Calculated properties

| Crystal | Symmetry | System | Theory | Remark | Result |
|---|---|---|---|---|---|
| rutile GeO₂ | - | interstitial Mg, defect charge +2, concentration 1e20 cm⁻³, carrier-phonon scattering not included | HSE06 (partly with r²SCAN force constants) + T-matrix and Boltzmann transport | the same calculation in r2SCAN missed its lab check on dopants that give free carriers; the defect's scattering is probably a little low | κ_lat perpendicular to c at 300 K 25.7 W/m·K; lattice thermal conductivity along the c axis at 300 K 49.8 W/m·K |
| cubic Y2O3 | Ia-3 | Ge on Y's site next to Hf on Y's site, charge -1, spin 1/2, on the Y site with 6 O at a mean 2.28 Å and the Y site with 6 O at a mean 2.28 Å, about C1 symmetry, nucleus: O with 1 Ge at 1.95 Å and 3 Y at 2.26 to 2.37 Å, 1.95 Å from the atom with the most spin | PBEsol on HSE06 geometries | - | ¹⁷O isotropic hyperfine coupling constant -1.98 MHz; anisotropic part b of the ¹⁷O hyperfine interaction (A∥ = a_iso + 2b) -6.55 MHz; ¹⁷O quadrupole coupling constant -2.65 MHz; atomic spin population (Voronoi partitioning) 0.052 electrons |
| fluorinated monoclinic HfO2(-111), with 18.3 F per nm² | - | one impact of a neutral 50 eV Xe atom, incident along the normal, aimed at a point 0.1 Å from the highest Hf atom, on a line that passes 0.54 Å from F 1.8 Å above the top and 0.10 Å from Hf at the top, slab at 0 K, depths below the host's highest atom, negative above it | r²SCAN molecular dynamics | one trajectory, not a mean | potential energy gain after 55.2 fs 19.37 eV; potential energy gain after 63.6 fs 19.98 eV; potential energy gain after 147.6 fs 27.91 eV; potential energy gain after 189.5 fs 24.61 eV; potential energy gain after 229.2 fs 24.83 eV; potential energy gain after 305.4 fs 16.69 eV |
| hydroxylated α-Al2O3(0001), with 15.3 bridging OH per nm² | - | adsorbed product of the step O-H* + O-InMe2* → (O)2InMe* + CH4 (earlier: InMe3 binds at O-H and loses Me as CH4), coverage 0.73 per nm² | r²SCAN on r²SCAN+rVV10 geometries | the product may have lower forms | ΔE_vac (adsorbate-covered minus adsorbate-free surface) 0.17 eV |
| amorphous indium zinc oxide (1:2 In:Zn) with one O replaced by F | - | substituting for O that had Zn neighbors at 1.92, 1.99 and 2.08 Å and one In at 2.10 Å, Fermi energy at the conduction band edge, with respect to ½F₂ and ½O₂ | HSE06 (relaxed in HSE06) | a learned potential made the glass; not checked against measurements; one site in one model | formation energy at charge +1 -1.27 eV |
| Ge(001)-(2×1):Cl | - | reaction GeH4(g) + Cl* → GeH3* + HCl(g) (exchange with a surface group; the two bonds swap partners) at a surface Ge atom, slab model with a 2.56 nm² lateral cell | transition-state theory on rev-vdW-DF2//r²SCAN+rVV10 | not checked against measurements | log10(rate/s⁻¹) per free site from the gas at 1 Torr, 300 °C -7.4; log10(rate/s⁻¹) per free site from the gas at 1 Torr, 400 °C -5.8; log10(rate/s⁻¹) per free site from the gas at 1 Torr, 500 °C -4.6 |
| TiAl | P4/mmm | randomly placed interstitial C atoms, 5.9 per 100 lattice sites, atoms at rest, averaged over directions | r²SCAN + Kubo-Greenwood on PBEsol geometries | not checked against measurements | ρ_res 46.3 μΩ·cm; residual resistivity per unit defect concentration 7.9 μΩ cm per % of sites |
| the reaction HI* → H* + I* on Mo(110) precovered with 3.6 PF3 per nm² | - | 1.12 nm² cell | harmonic transition-state theory on rev-vdW-DF2 | this method missed its lab check on clean surfaces' barriers; the saddle is mainly another motion than the bond's breaking | log10(kf/s⁻¹) at 200 °C 12.1; log10(kf/s⁻¹) at 300 °C 12.2; log10(kf/s⁻¹) at 400 °C 12.2; log10 of the reverse reaction rate per site in s⁻¹ at unit coverages and 300 °C -8.1 |
| the reaction SiH3N(CH3)2* → SiH2N(CH3)2* + H* on Ru/Si-terminated CsCl-type RuSi(110) precovered with 4.1 N(CH3)2 per nm² | - | 0.97 nm² cell | r²SCAN+rVV10//rev-vdW-DF2 | the same calculation in rev-vdW-DF2 missed its lab check on clean surfaces' barriers; the surface itself rearranges; the layer rearranges into a higher form than its reference, and a lower one may exist; a pose with a barely broken bond is lower; an adsorbed state may be short-lived; an earlier saddle may be higher | transition-state energy relative to the adsorbed reactant 0.21 eV |
| amorphous indium-zinc oxide (5:1 In:Zn) | - | O atom (bonded to 3 In; 3.81 Å from the defect) at interstitial H (charge +1; as a hydroxyl; nearest metals Zn at 2.3 Å, In at 2.4 Å, In at 2.4 Å, In at 2.6 Å and In at 3.7 Å) | LAK on r²SCAN geometries | such values missed their lab check; a learned potential made the glass | NQCC C_Q for ¹⁷O 5.27 MHz |
| CH on Se's site in free-standing monolayer 1T-ZrSe2 | - | - | r²SCAN+rVV10 | depends on the cell's size; one charge is never the lowest in HSE06 (negative U); such values missed their lab check | (+/0) thermodynamic transition level above the valence band edge -0.20 eV; (+/0) thermodynamic transition level below the conduction band edge 1.04 eV; (+1/0) charge transition level relative to the vacuum level -6.19 eV |
| ZrN | Fm3̄m, cubic | randomly distributed B_N substitutional defects, c = 12.0/100 per lattice site, or 24% relative to N sites only | GGA-PBEsol | - | crystal density 7.01 g/cc; (V − V_perfect)/V_perfect at equal number of lattice sites (uncertainty ≥ 0.5 pp) 4.7 % |
| β-Ga₂O₃ | C2/m, monoclinic | Co dopant on a Ga site, octahedral Ga site, neutral charge state | HSE06 (partly with r²SCAN force constants) + T-matrix | not checked against measurements | lowest resonant phonon-scattering frequency, sharp or broad, from the scattering phase shifts 5.8 THz |
| amorphous InGaZnO_x (In/Ga/Zn molar ratio 3/1/1) | - | random O atom, pristine structure | r²SCAN with a full core hole | such values missed their lab check; a learned potential made the glass | O K-edge onset (σ = 0.25 Mb, 1 eV broadening, calibrated to expt. ZnO peak, avg. of 64 sites) 531.82 eV; photon energy at which the O K-edge absorption cross-section rises to 0.25 Mb (lowest of 64 sites, 1 eV broadening, calibrated on the experimental ZnO peak) 530.67 eV; maximum O K-edge absorption onset over 64 sites (cross-section threshold 0.25 Mb, 1 eV broadening, calibrated to the measured ZnO peak) 532.84 eV; variability (1 SD) of the O K-edge absorption threshold across 64 sites 0.41 eV; O K-edge XANES onset at 0.25 Mb (mean of the 15 sites with 2 In and 1 Ga nearest neighbours, broadened by 1 eV, energy scale aligned to the measured ZnO peak) 531.90 eV; 7-site average of the K-shell photoabsorption threshold Eth of O in a coordination environment of 2 In, 1 Ga and 1 Zn (0.25 Mb crossing, 1 eV smearing, calibrated to the experimental ZnO peak position) 532.10 eV |
| clean (110) face of GaSb | - | neutral S atom on Sb's site, slab model with a 1.58 nm² lateral cell | r²SCAN+rVV10 | - | ⟨d(S–host)⟩ for the bonds of S in the top atomic layer 2.41 Å; bond length averaged over all bonds from a second-atomic-layer S atom to the host lattice 2.49 Å; mean S–host bond distance with S in the 3rd atomic layer 2.52 Å; average S–host bond length in the fourth layer 2.52 Å; average S–host bond length for S in the sixth atomic layer 2.51 Å |
| the aqueous cleavage of the Si-C bond of Si(OH)3-C6H5 (a cluster model of a low-k film, as made or after a plasma) by F⁻ | - | 3 further explicit waters, etchant at 1 mol/L, associative path | ωB97M-V/SMD//B3LYP-D4 | this method missed its lab check | reactant complex (RC) electronic energy relative to infinitely separated reactants -62.9 kJ/mol; electronic energy of the Si–F bond-forming first transition state with respect to the separated reactants -27.8 kJ/mol; electronic energy change on forming the intermediate adduct from the isolated reactants -48.5 kJ/mol; electronic energy of TS2 (Si–C bond cleavage and 2 H transfers) relative to separated reactants 70.1 kJ/mol; ΔEel(separated reactants → product complex) -142.1 kJ/mol |
| transition state for gas-phase ligand exchange between BBr(CH₂CH₃)₂ and Zn(C₂H₅)₂ to give B(CH₂CH₃)₃ and Zn(C₂H₅)Br | - | reaction path with spin multiplicity 1 | ωB97X-D3(BJ) | - | absolute frequency of the imaginary mode 198 1/cm; sum of Hirshfeld atomic charges Σq over the fragment from reactant 1 -0.03 e |
| Ta4N3 | I4/mmm | C trapped at a vacancy of N, the lowest of the inequivalent N sites, C next to 6 Ta, including the vacancy's formation, C taken from CH4 with release of H2, removed N referred to the pure element | RPBE on rescaled r²SCAN geometries | not checked against measurements | E_sol (no ZPE) 1.68 eV; dissolution energy with r2SCAN zero-point correction 1.16 eV |
| thermal ALD of CuAl2 on Al/Cu-terminated θ-CuAl2(101) from [Cu(iPr-amd)]2, then Al(CH3)2Cl, then H2 | - | doses: 10 Pa for 2 s then 100 Pa for 10 s then 100 Pa for 10 s, with 5 s purges, iPr-amd: N,N'-diisopropylacetamidinate | a mean-field microkinetic model on optB88-vdW//rev-vdW-DF2 (worse than guessing on published processes) | this model missed its lab check; growth from the precursor alone may be false; the precursor already loosens a ligand as it lands; the model has no sink for the precursor's carbon, so any that stays limits growth; saturation is unsure, as dense layers rebuild the surface; no growth of CuAl2, with solid C favoured; that may be false, as this functional puts deposition too far uphill | net growth per cycle (GPC) of Al at 100 °C 0.00 atoms/nm²; net growth per cycle (GPC) of Cu at 100 °C 0.039 atoms/nm²; net growth per cycle (GPC) of Al at 200 °C 0.00 atoms/nm²; net growth per cycle (GPC) of Cu at 200 °C 0.011 atoms/nm² |
| Mg at the coherent Cu(111)/bilayer h-BN interface | - | on the highest-compression Cu site, 1 solute per 0.66 nm², 1:1 surface-cell ratio, 0° in-plane rotation, BN under 0.7% and 0.7% strain | r²SCAN+rVV10 | not checked against measurements; an idealized interface, with no sites tried inside the BN | ΔE_seg (bulk Cu substitutional reference, negative = exothermic segregation) -0.03 eV |
| α-cristobalite SiO₂(101) slab bearing 4.9 single silanols (≡Si-OH) per square nanometer of surface | - | band of the C-C stretch of CH bonded to two C (mixed with the bend of CH bonded to two C; the 3rd highest in wavenumber of 4 such; one mode per cell) at the reacting site after the step O-H* + SiPh(OMe)3 → O-SiPh(OMe)2* + MeOH, computational cell 1.6 nm² in area | r²SCAN+rVV10 | such values missed their lab check in r2SCAN+rVV10; the product may have lower forms | band position (harmonic approximation) 1324 1/cm |
| hydroxylated anatase TiO2(001), with 4.7 terminal OH per nm² | - | reaction O-H* + GaMe3 → O-GaMe2* + CH4 (first ligand exchange), 1.28 nm² cell | transition-state theory on ωB97M-V//r²SCAN+rVV10 | r2SCAN+rVV10 missed its lab check on barriers | log10(rate/s⁻¹) per free site from the gas at 1 Torr, 100 °C 1.7; log10(rate/s⁻¹) per free site from the gas at 1 Torr, 200 °C 1.2; log10(rate/s⁻¹) per free site from the gas at 1 Torr, 300 °C 0.8; log10(rate/s⁻¹) per free site from the gas at 1 Torr, 400 °C 0.6; log10 k_ads→TS (k in s⁻¹) at 100 °C 3.6; log10 k_ads→TS (k in s⁻¹) at 200 °C 5.5 |
| precursor complex for gas-phase protolysis, MoOF₄ + (CH₃)₂NNH₂ → MoO(CH₃N(CH₃)NH)F₃ + HF | - | spin multiplicity 1 | ωB97X-D3(BJ) | - | Mo–F distance (bond broken in the reaction) 1.86 Å; MBO of the Mo–F bond that breaks in the reaction 0.84; H–N distance (bond broken in the reaction) 1.01 Å; MBO of the H–N bond that breaks in the reaction 0.98; Mo-N internuclear distance for the bond formed in going from reactants to products 2.49 Å; MBO of the Mo–N bond that forms in the reaction 0.31 |
| surface step SiH₃CH₃(ads) → CH₃(ads) + SiH₃(ads) on Co/Si-terminated CoSi(100) with a preadsorbed iPr-amd coverage of 1.3 nm⁻² | - | 1.56 nm² cell, iPr-amd: N,N'-diisopropylacetamidinate | harmonic transition-state theory on RPBE//rev-vdW-DF2 | the barrier may be too high, as the path starts above the reactants' lowest state | log10 of the reverse reaction rate per site in s⁻¹ at unit coverages and 300 °C 1.5; log10 of the probability of reaction per impinging gas molecule at 300 °C, provided the layer does not block it -15.1 |